compound; space group; system; functional; result
Rb₂NaInI₄; P2/m, No. 10; +1.5% equibiaxial strain in (100), other strain components zero; r²SCAN; "frequency of the lowest Γ-point optical mode (negative values denote imaginary frequencies) 23.30 cm^-1; mean clamped-ion dielectric constant 3.332; n_avg (long-wavelength limit, mean over directions) 1.825"
Hg₃CdSe₄; R3m, No. 160; fixed Hg₃ZnSe₄ cell; PBEsol; frequency of the lowest Γ-point optical mode (negative values denote imaginary frequencies) 14.81 cm^-1
MgHg₂Zn₂Te₅; I4̄m2, No. 119; -; PET-MAD-S 1.6 (machine-learned potential); frequency of the lowest Γ-point optical mode (negative values denote imaginary frequencies) 21.79 cm^-1
Ta₃Mn₃Ir₃Al₂Tl; Imm2, No. 44; -; PBEsol; frequency of the lowest Γ-point optical mode (negative values denote imaginary frequencies) 85.11 cm^-1
Ca₂Au; Cmce, No. 64; under uniaxial strain of +0.5% in the [100] direction; PET-OMat-S (machine-learned potential); frequency of the lowest Γ-point optical mode (negative values denote imaginary frequencies) 10.79 cm^-1
NaScIn₂Cl₆; R3, No. 146; -; PET-MAD-S 1.6 (machine-learned potential); frequency of the lowest Γ-point optical mode (negative values denote imaginary frequencies) 28.00 cm^-1
BaRuIn₃; Pm3̄m, No. 221; -; HSE06; frequency of the lowest Γ-point optical mode (negative values denote imaginary frequencies) 65.43 cm^-1
Be₃ZnSeTe₃; R3m, No. 160; -; r²SCAN; frequency of the lowest Γ-point optical mode (negative values denote imaginary frequencies) 45.06 cm^-1
La2Ir; P-3m1; -; PBEsol; "frequency of the lowest Γ-point optical mode (negative values denote imaginary frequencies) 81.92 cm^-1; basal-plane ρ_e-ph at 300 K 32.62 micro-ohm cm; 300 K lattice-scattering resistivity along c 39.68 micro-ohm cm; electron-phonon coupling constant λ 0.413; mean free path l_e of conduction electrons at 300 K 5.623 nm"
NbRu3Si4; R3; on the lattice of NbCo3Si4; PBEsol; frequency of the lowest Γ-point optical mode (negative values denote imaginary frequencies) 172.1 cm^-1
VGaF₆; R3̄, No. 148; -; HSE12s; frequency of the lowest Γ-point optical mode (negative values denote imaginary frequencies) 94.19 cm^-1
Rb₂PtTe₂; Immm, No. 71; -; r²SCAN; "frequency of the lowest Γ-point optical mode (negative values denote imaginary frequencies) 43.23 cm^-1; mean clamped-ion dielectric constant 6.095; n_avg (long-wavelength limit, mean over directions) 2.469"
SrAu₅; P6/mmm, No. 191; fixed SrPt₅ cell; r²SCAN; frequency of the lowest Γ-point optical mode (negative values denote imaginary frequencies) 26.43 cm^-1
BaSrZnSb₂; Cmc2₁, No. 36; -; r²SCAN; "frequency of the lowest Γ-point optical mode (negative values denote imaginary frequencies) 52.85 cm^-1; isotropic average of the lattice thermal conductivity tensor at 300 K 1.281 W m-1 K-1; average lattice thermal conductivity of the isotopically pure crystal at 300 K 1.285 W m-1 K-1"
ZrCo₂As₂; I4/mmm, No. 139; -; MACE-MPA-0 (machine-learned potential); frequency of the lowest Γ-point optical mode (negative values denote imaginary frequencies) 79.84 cm^-1
MnGaGe; P4/nmm; -; HSE06; frequency of the lowest Γ-point optical mode (negative values denote imaginary frequencies) 81.53 cm^-1
Ca₂SF₂; P3̄m1, No. 164; [0001], [11̄00] shear strain component = +3%; AM05; frequency of the lowest Γ-point optical mode (negative values denote imaginary frequencies) 150.9 cm^-1
Cu2Ga2SeTe3; C2; -2.4% biaxial strain in the (001) plane; r²SCAN; frequency of the lowest Γ-point optical mode (negative values denote imaginary frequencies) 58.91 cm^-1
Pd₅In; P6̄m2, No. 187; -; PET-MAD-S 1.6 (machine-learned potential); frequency of the lowest Γ-point optical mode (negative values denote imaginary frequencies) 48.31 cm^-1
Ti₃S₅Se; R3, No. 146; -; r²SCAN+D3(BJ); frequency of the lowest Γ-point optical mode (negative values denote imaginary frequencies) 99.07 cm^-1
BeCdSeTe; Pmm2, No. 25; +1.5% isotropic strain within the (100) plane; HISS; frequency of the lowest Γ-point optical mode (negative values denote imaginary frequencies) 72.19 cm^-1
Nb₂Pd; I4/mcm, No. 140; -2.4% isotropic strain within the (001) plane; r²SCAN; frequency of the lowest Γ-point optical mode (negative values denote imaginary frequencies) 80.08 cm^-1
In₂Ga₄NP₄As; P1, No. 1; -0.5% isotropic strain within the (100) plane; HSE06; frequency of the lowest Γ-point optical mode (negative values denote imaginary frequencies) 69.70 cm^-1
NbNiCuAl; P6₃mc, No. 186; -; PBEsol; "frequency of the lowest Γ-point optical mode (negative values denote imaginary frequencies) 124.8 cm^-1; basal-plane ρ_e-ph at 300 K 68.10 micro-ohm cm; 300 K lattice-scattering resistivity along c 70.40 micro-ohm cm; electron-phonon coupling constant λ 0.393; mean free path l_e of conduction electrons at 300 K 2.983 nm"